crystal, system, theory, remark, nuclear quadrupole coupling constant of ¹⁷O [MHz], atomic spin population (Voronoi partitioning) [electrons]
sapphire (Al2O3), "Ca(Al)–Cl(O), charge +1, spin 1/2, about C1 symmetry, nucleus: O with 4 Al at 1.87 to 2.22 Å and 1 O at 2.09 Å, with the most spin", r2SCAN on HSE06 geometries, -, -7.73, 0.478
monoclinic HfO2, "N(O)–Zr(Hf), charge 0, spin 1/2, on the O site with 3 Hf at a mean 2.08 Å, about C1 symmetry, nucleus: O with 3 Hf at 2.04 to 2.14 Å, 2.8 Å from the atom with the most spin", r2SCAN on HSE06 geometries, this charge is never the stable one, -0.62, 0.035